First-principles data

Mg3Cd2HgS6 (P3m1), Ga substituting for Hg, 1 in 4 | r2SCAN (remark: doubtful: the moment doesn't fit the electron count, so bands are partly filled on this k-mesh) | total spin magnetic moment of the cell 0.556 Bohr magnetons | maximum local spin moment 0.039 Bohr magnetons
orthorhombic GeS, W_{Ge}, 1 in 16 | optPBE-vdW (remark: doubtful: the moment doesn't fit the electron count, so bands are partly filled on this k-mesh) | total spin magnetic moment of the cell 2.667 Bohr magnetons | maximum local spin moment 1.739 Bohr magnetons
monoclinic AgCsKSb (P21/m), Sb_{i}⁰, 32-atom cell | LDA | total spin magnetic moment of the cell 0.916 Bohr magnetons | maximum local spin moment 0.118 Bohr magnetons
triclinic Ca2O8Ru3 (P1), vanadium atom occupying a Ru lattice site (site 2 of 3), 1 in 6 | TASK | total spin magnetic moment of the cell 5 Bohr magnetons | maximum local spin moment 1.664 Bohr magnetons
rhombohedral Al2Ga5P7 (R3m), V_{P}⁰ (site 3 of 7), 42-atom cell | optB88-vdW (remark: doubtful: the moment doesn't fit the electron count, so bands are partly filled on this k-mesh) | total spin magnetic moment of the cell 0.725 Bohr magnetons | maximum local spin moment 0.148 Bohr magnetons
tetragonal AgInTe2 (I-42d), W_{In}, 1 in 8 | r2SCAN | total spin magnetic moment of the cell 1 Bohr magnetons | maximum local spin moment 0.736 Bohr magnetons
hexagonal InGaO3 (P63/mmc), As substituting for O (4-fold site), 1 in 18 | PBEsol | total spin magnetic moment of the cell 1 Bohr magnetons | maximum local spin moment 0.294 Bohr magnetons
cubic At6Cs2RbSc (Fm-3m), Sc_{i}⁰, 30-atom cell | r2SCAN (remark: doubtful: two programs disagree under PBEsol) | total spin magnetic moment of the cell 0.002 Bohr magnetons
O4SiZn2 phase II, Ru_{Zn}, 1 in 16 | r2SCAN (remark: doubtful: a missing or small moment may come from starting with too little spin, or none) | total spin magnetic moment of the cell 2 Bohr magnetons
monoclinic Na2ScSe4Y (P2/m), V_{Sc}⁰, 32-atom cell | HSE06 (remark: doubtful) | total spin magnetic moment of the cell 2.999 Bohr magnetons
palmierite-type Ba3Nb2O8 (R-3m), Hf_{Nb}, 1 in 4 | AM05 | total spin magnetic moment of the cell 1 Bohr magnetons | maximum local spin moment 0.262 Bohr magnetons
zinc-blende BePo, H_{i}⁰, 32-atom cell | PBEsol | total spin magnetic moment of the cell 1 Bohr magnetons | maximum local spin moment 0.503 Bohr magnetons
MgO2 (Pa-3), Nb substituting for Mg, 1 in 8 | PBEsol+SOC | total spin magnetic moment of the cell 3 Bohr magnetons | maximum local spin moment 0.614 Bohr magnetons | largest single-atom μ_orb (magnitude) 0.003 Bohr magnetons
monoclinic CaI6Mn2 (C2/m) | HSE06 | total spin magnetic moment of the cell 30 Bohr magnetons | maximum local spin moment 4.707 Bohr magnetons
orthorhombic CCr3Ge (Cmcm), In_{Ge}, 1 in 6 | PBEsol (remark: doubtful) | total spin magnetic moment of the cell 3.042 Bohr magnetons
rhombohedral AlB2LaO6 (R-3), Ca_{La}, 1 in 4 | LDA | total spin magnetic moment of the cell 1 Bohr magnetons | maximum local spin moment 0.070 Bohr magnetons
monoclinic Al2ClITe2 (Cm), Hg_{Al} (next to 1 Cl), 1 in 12 | r²SCAN+D3(BJ)-ATM | total spin magnetic moment of the cell 1 Bohr magnetons | maximum local spin moment 0.404 Bohr magnetons
rhombohedral H6Li4Os (R-3c), Re_{Os}, 1 in 4 | SCAN | total spin magnetic moment of the cell 1 Bohr magnetons | maximum local spin moment 0.759 Bohr magnetons
monoclinic O8Ti4V (C2/m), Vac_{Ti}⁰ (site 1 of 3), 26-atom cell | GAM (remark: doubtful) | total spin magnetic moment of the cell 4.004 Bohr magnetons
thortveitite-type Ge2O7Sc2, Ga_{Ge}, 1 in 6 | PBEsol | total spin magnetic moment of the cell 1 Bohr magnetons | maximum local spin moment 0.208 Bohr magnetons
KAuSe (Cmcm), Hg substituting for Au, 1 in 8 | mBEEF | total spin magnetic moment of the cell 0.999 Bohr magnetons | maximum local spin moment 0.218 Bohr magnetons
pyrite N2Pt, Ta_{Pt}, 1 in 8 | r2SCAN | total spin magnetic moment of the cell 0.994 Bohr magnetons | maximum local spin moment 0.581 Bohr magnetons
In5NP4 (Cm), neutral In vacancy (site 2 of 5), 30-atom cell | PBEsol (remark: doubtful: the moment doesn't fit the electron count, so bands are partly filled on this k-mesh) | total spin magnetic moment of the cell 0.777 Bohr magnetons | maximum local spin moment 0.125 Bohr magnetons
monoclinic BiNaO6Zr2 (C2/m), Na_{i}⁰, 30-atom cell | vdW-DF-C09 | total spin magnetic moment of the cell 1 Bohr magnetons | maximum local spin moment 0.550 Bohr magnetons